Computed values

rhombohedral Sr2PtAl [R3m], +2.4% (0001) biaxial strain by mBEEF => theoretical energy gap 0.00 eV
hexagonal Hf4AuGeC2 [P-6m2] by HSE => theoretical energy gap 0.00 eV
monoclinic S [P2_1/c], -1.2% axial strain in the [001] direction by HSE06+D3 => theoretical energy gap 3.52 eV; vs experiment: unstrained S (Fddd): band gap 2.65 eV (direct)
monoclinic C25H23NS [C2] by DD-r²SCANH => theoretical energy gap 3.72 eV
IrPb [P63/mmc] by HSE => theoretical energy gap 0.00 eV
Mg2GeSn3O6 [Cm] by r²SCAN => theoretical energy gap 1.60 eV
δ-VN, under an applied pressure of 16 GPa by GW (G0W0 from PBEsol) => theoretical energy gap 0.00 eV; vs experiment: VN (NaCl type, Fm-3m) at ambient pressure: band gap 0 eV (a metal, no gap)
GeBi2Te4 [R3m], R3m order with 20% unlike pairs by DFT-LDA => theoretical energy gap 0.38 eV; vs experiment: GeBi2Te4 (trigonal, R-3m): band gap 0.19 eV
ReTiSe4 [Cmmm] by rMS-RPBEl => theoretical energy gap 0.00 eV
tetragonal Ag2Bi2O2SSe [P4mm] by r²SCAN+D3(BJ) => theoretical energy gap 0.80 eV
BaPtSi3 [I4mm], -4.5% biaxial strain in the (001) plane, other dimensions held by rMS-RPBEl => theoretical energy gap 0.00 eV; vs experiment: unstrained BaPtSi3 (BaNiSn3 type, I4mm): band gap 0 eV (a metal, no gap)
trigonal PdNi4Cu4In3 [P3m1], under an applied pressure of 3 GPa by r²SCAN+rVV10 => theoretical energy gap 0.00 eV
triclinic Sr2LaRuO6 [P-1] by HSE => theoretical energy gap 2.27 eV
monoclinic C6H4ClNO [P2_1], under an applied pressure of 0.5 GPa by HSE06+D3(BJ) => theoretical energy gap 2.64 eV
rhombohedral ordered In0.75Ga0.25Sb [R-3m] by HSE => theoretical energy gap 0.00 eV
rhombohedral K2CdSnCl6 [R3] by DD-RSH-CAM => theoretical energy gap 4.25 eV
orthorhombic Fe14AlSn [Cmmm], -1% (010) biaxial strain by HSE => theoretical energy gap 0.00 eV
triclinic Si6CSn4Ge [P1] by optB86b-vdW => theoretical energy gap 0.00 eV
Cs2Hg2Te3 [C2/m] by B1WC => theoretical energy gap 0.99 eV
tetragonal Lu2Pt2In [P4/mbm] by HSE => theoretical energy gap 0.00 eV
rhombohedral GeCl3 [R-3], under an applied pressure of 3 GPa by r²SCAN+D3(BJ) => theoretical energy gap 3.98 eV
rhombohedral BaSr2Sc4O9 [R-3m] by r²SCAN => theoretical energy gap 3.24 eV
Ruddlesden–Popper Sr3V2O7, under an applied pressure of 4.5 GPa by WC => theoretical energy gap 0.00 eV
MgAu2Ga [Fm-3m], +1.6% biaxial strain in the (001) plane by DFT-LDA => theoretical energy gap 0.00 eV
trigonal VMo2Se2Te4 [P3m1], same cell size and shape as HfMo2Se2Te4 by HSE => theoretical energy gap 0.00 eV
rhombohedral ordered AlP0.5As0.5 [R-3m] by GGA-PBEsol => theoretical energy gap 0.32 eV
rhombohedral Pb3CdSe4 [R-3m] by PBE0 => theoretical energy gap 1.36 eV
Y3Au2Ag3 [P-62m], +3% uniaxial strain along [11-20] by HSE => theoretical energy gap 0.00 eV
orthorhombic Ag2AsOF5 [Imm2], -1% (001) biaxial strain by PBEsol+D3 => theoretical energy gap 1.48 eV
La2RhCuB2N2 [P-4m2] by PBEsol+DMFT => theoretical energy gap 0.00 eV
monoclinic Hf2TaSe4Te2 [C2/m], +2.25% shear deformation between [010] and [001] by MS0 => theoretical energy gap 0.00 eV
WNiP [P-62m], -3.6% uniaxial strain along [0001] by rSCAN => theoretical energy gap 0.00 eV